DFT results

At the DFT (r2SCAN) level, a Zn atom (bonded to 4 O; 3.69 Å from the defect) at an O vacancy (charge 0; the missing O was bonded to 3 In and 1 Zn; nearest metals In at 1.8 Å, Zn at 1.8 Å, In at 2.2 Å, In at 2.9 Å and Zn at 3.7 Å) in a-In–Ga–Zn–O with cation ratio In:Ga:Zn = 1:1:2 (remark: not checked against measurements; a learned potential made the glass; with the core hole its sign may differ) shows an initial-state Zn 1s binding-energy shift (relative to its element's mean in the defect-free film) of 0.80 eV and an initial-state Zn 1s binding-energy shift (relative to the same atom without the defect) of 0.01 eV. According to DFT (r2SCAN), a Zn atom (bonded to 4 O; 3.72 Å from the defect) at an O vacancy (charge 0; the missing O was bonded to 1 In, 1 Ga and 2 Zn; nearest metals Ga at 1.5 Å, In at 1.9 Å, Zn at 2.2 Å, Zn at 2.5 Å and In at 3.5 Å) in a-InGaZnO4 (cooling rate 270 K/ps) (remark: not checked against measurements; a learned potential made the glass; with the core hole its sign may differ) has an initial-state Zn 1s binding-energy shift (relative to its element's mean in the defect-free film) of 0.25 eV and an initial-state Zn 1s binding-energy shift (relative to the same atom without the defect) of 0.08 eV.